KGeTe3 (space group P-1) | HSE06 hybrid DFT | calculated band gap: 1.37 eV
WMo3S4Se4 (space group P-6m2, no. 187), neutral sulfur-on-selenium antisite (SSe) (next to 3 Mo), vs. pure elements, 36 atoms/cell | r2SCAN+D3(BJ) | formation energy: -0.49 eV
ZrBrCl, 2D sheet | r2SCAN meta-GGA | electron affinity: 4.00 eV
LaCrCl5F (space group I4mm, no. 107) | HSE06 hybrid DFT (remark: doubtful: the cell and its end members may not have kept one structure) | energy of mixing from LaCrF6 and LaCrCl6 in the Fm-3m structure: 8.810 meV/atom